Computed values

At the the study of a magnetic slab (r2SCAN) level, L21 Co2MnGe shows a surface enhancement of the magnetic moment of the most magnetic element of 0.45 Bohr magnetons.
According to the study of a magnetic slab (r2SCAN), Mn2CoAl (space group #216) has a surface enhancement of the magnetic moment of the most magnetic element of 0.63 Bohr magnetons.
At the the study of a magnetic slab (r2SCAN) level, ScCoNiSn (space group #216) shows a surface enhancement of the magnetic moment of the most magnetic element of -0.01 Bohr magnetons.
At the the study of a magnetic slab (r2SCAN) level, PbTcO3 (space group #227) shows a surface enhancement of the magnetic moment of the most magnetic element of -0.96 Bohr magnetons.